Calculated properties

crystal  case  functional  remark  net number of Hf atoms deposited per unit area per cycle at 100 °C [atoms/nm²]  net number of Si atoms deposited per unit area per cycle at 100 °C [atoms/nm²]  net number of Hf atoms deposited per unit area per cycle at 200 °C [atoms/nm²]  net number of Si atoms deposited per unit area per cycle at 200 °C [atoms/nm²]  net number of Hf atoms deposited per unit area per cycle at 300 °C [atoms/nm²]  net number of Si atoms deposited per unit area per cycle at 300 °C [atoms/nm²]
thermal HfSi ALD cycle HfF4/purge/SiH4/purge on Si-terminated HfSi(210) (axes b < c < a)  doses: 10 Pa for 2 s then 100 Pa for 10 s, with 5 s purges  a mean-field microkinetic model on r2SCAN+rVV10//rev-vdW-DF2 (worse than guessing on published processes)  this model missed its lab check; some by-products' volatility is assumed; no growth of HfSi; that may be false, as this functional puts deposition too far uphill  0.00  0.00  0.00  0.00  0.00  0.00